First-principles data

With DFT-r2SCAN, we obtain for Cu on In's site at the P core of the 90° Shockley partial in indium(III) phosphide (space group F4̄3m) (Burgers vector 1/6⟨112⟩, line along ⟨110⟩, glide plane (111), core structure: glide set, with the double-period reconstruction, one defect per 16.7 Å of line) (remark: not checked against measurements) a transition level above the bulk valence band (0/-1, in the bulk) of 0.20 eV and a transition level above the bulk valence band (-1/-2, in the bulk) of 0.51 eV.
With HSE06 on r²SCAN geometries, we obtain for interstitial B at the Si core of the basal 30° Shockley partial in silicon carbide (space group P6₃mc) (4H polytype, Burgers vector 1/3⟨1-100⟩, line along ⟨11-20⟩, glide plane (0001), core structure: glide set, with its core atoms paired along the line, one defect per 12.3 Å of line) (remark: not checked against measurements) a transition level above the bulk valence band (+1/-1, in the bulk) of 2.61 eV.
With DFT-r2SCAN, we obtain for interstitial Mg at the threading screw (c-type) dislocation in aluminum nitride (space group P6₃mc) (screw dislocation, b = [0001], line parallel to b, lowest-energy core configuration found, 1 defect per 10.0 Å of dislocation length) (remark: not checked against measurements) a transition level above the bulk valence band (+1/0, at the core) of 1.75 eV, a transition level above the bulk valence band (0/-1, at the core) of 3.01 eV, a transition level above the bulk valence band (+2/0, in the bulk) of 4.13 eV and a transition level above the bulk valence band (0/-1, in the bulk) of 4.74 eV.
Calculations on interstitial Ti at the perfect 60° dislocation in Si (space group Fd-3m) (Burgers vector 1/2⟨110⟩, line along ⟨110⟩, glide plane (111), core structure: glide set, with a 5/7 ring and its core atoms paired along the line, one defect per 15.4 Å of line) with DFT-r2SCAN (remark: not checked against measurements) yield a transition level above the bulk valence band (+1/0, in the bulk) of 0.69 eV.